Simulation summary

compound  system  method  result
the second intermediate in the aqueous cleavage of the Ge-Ge bond of GeH(OH)2-GeH3 (a cluster model of germanium) by F⁻  3 further explicit waters, etchant at 1 mol/L, associative path; at this point: with the bond broken and a new group on the center  B3LYP-D4/C-PCM  Ge(central)–Ge(leaving) bond length 4.331 Å; length of the new Ge-F bond 1.796 Å; angle between the newly formed bond and the leaving-group bond 123 deg
second intermediate in the aqueous cleavage of the Ge-Ge bond of Ge(OH)3-GeH3 (a cluster model of germanium) by OH⁻  3 further explicit waters, etchant at 1 mol/L, associative path; at this point: with the bond broken and a new group on the center  B3LYP-D4/C-PCM  Ge(central)–Ge(leaving) bond length 4.241 Å
the second transition state in the aqueous cleavage of the Ge-Ge bond of GeH2F-GeH3 (a cluster model of germanium) by HF  3 further explicit waters, etchant at 1 mol/L, associative path; at this point: Ge-Ge breaks and H transfer  B3LYP-D4/C-PCM  Ge(central)–Ge(leaving) bond length 3.726 Å; modulus of the imaginary frequency ω$_{i}$ 746 cm^-1
the second transition state in the aqueous cleavage of the Ge-Ge bond of Ge(GeH3)(OH)2-GeH3 (a cluster model of germanium) by NH2O⁻  3 further explicit waters, etchant at 1 mol/L, associative path; at this point: Ge-Ge breaks  B3LYP-D4/C-PCM  Ge(central)–Ge(leaving) bond length 3.365 Å; modulus of the imaginary frequency ω$_{i}$ 41 cm^-1